Within r2SCAN, a neutral missing Pt atom (VPt) (site 1 of 3) in Ca2Pt4AuSn3 (space group P-4m2) (30-atom simulation cell) is found to have a N(E) within ~0.4 eV of E_F of 0.436 states/eV per atom.
The (101) surface of Pt5Zn (space group P4/mmm) (10.7 Å film) was studied in r2SCAN+SOC (remark: doubtful), where its N(E) within ~0.2 eV of E_F equals 1.030 states/eV per atom.
Within SG4, PtCu4 (space group I4/mmm) is found to have a calculated band gap of 0.00 eV.
vanadium(IV) oxide(110) (space group Cmcm) (9.3 Å thin film) was studied in r2SCAN, where its average distance from each atom to its closest neighbor equals 1.725 angstrom, its film thickness (nucleus to nucleus) equals 7.657 angstrom and its minimum atomic pair distance r_min equals 1.658 angstrom.